{"formula": "Rb2NaLiZn2O4", "sg": "Cm", "xc": "GGA-PBEsol", "G_Hill [GPa]": 24.41, "polycrystalline Young's modulus (Hill) [GPa]": 61.58, "ω_max(Γ) of the simulation cell [cm^-1]": 608.7, "RbLiZnO2–RbNaZnO2 mixing energy (C2/m endmembers as reference) [meV/atom]": 16.00, "isotropic Poisson ratio (VRH)": 0.261, "longitudinal acoustic velocity (polycrystalline average) [km/s]": 4.159}